reaction RuO(PhEt)* → RuO* + PhEt* on Ru(10-11), PhEt: ethylbenzene | optB88-vdW//rev-vdW-DF2 (remark: this method puts whole depositions too far uphill) | reaction energy E_rxn, non-interacting separate adsorbates: -0.34 eV
SiH4* + F* → SiH3* + HF* on Mo(110) | r2SCAN+rVV10//rev-vdW-DF2 (remark: not checked against measurements) | reaction energy E_rxn, non-interacting separate adsorbates: 1.49 eV
scission of surface-bound CH3N(C)CHCH2N(CH2)CH2 into surface-bound CH3N(C)CHCH2 and CH2NCH2 on the Al/Co termination of CoAl(110) | optB88-vdW//rev-vdW-DF2 (remark: not checked against measurements) | reaction energy E_rxn, non-interacting separate adsorbates: -0.64 eV
non-crystalline SiO2 with 4.1 surface OH groups per square nanometer, reaction [C2H3O2]* + HfCp(NMe2)3 → NMe2* + [C2H3O2]Hf(C5H5)(NMe2)2 (HfCp(NMe2)3 = (cyclopentadienyl)tris(dimethylamido)hafnium) at a full inhibitor layer of acetic acid (bound by AcOH + OH* → C2H3O2* + H2O; 3.4 per nm²), 1.45 nm² cell | rev-vdW-DF2//r2SCAN+rVV10 (remark: not checked against measurements; one patch of a glass that a learned potential made; the slab has a lower form) | ΔE, separated reactants → adsorbed products: -1.17 eV
the reaction Ni(Me-amd)* → Ni* + Me-amd* on Ni(111), Me-amd: N,N'-dimethylacetamidinate | rev-vdW-DF2 (remark: this method puts whole depositions too far uphill) | reaction energy E_rxn, non-interacting separate adsorbates: 0.19 eV
C2H5* + O* → C2H4* + OH* on Rh(211) | r2SCAN+rVV10//rev-vdW-DF2 (remark: not checked against measurements; the slab's lower magnetic state isn't used) | reaction energy E_rxn, non-interacting separate adsorbates: -0.63 eV
surface reaction iPr-amd(ads) + CH3CH2OH(ads) → HiPr-amd(ads) + CH3CH2O(ads) on Cu(111), HiPr-amd: N,N'-diisopropylacetamidine, iPr-amd: N,N'-diisopropylacetamidinate | rev-vdW-DF2 (remark: not checked against measurements) | reaction energy E_rxn, non-interacting separate adsorbates: -0.28 eV
CH3C(O)O* → CH2C(O)O* + H* on Ir(111) precovered with 9.7 O/nm², 1.03 nm² cell | optB88-vdW//rev-vdW-DF2 (remark: not checked against measurements; the layer rearranges into a higher form than its reference, and a lower one may exist; the search may have missed a lower arrangement of the layer) | reaction energy E_rxn, non-interacting separate adsorbates: 1.39 eV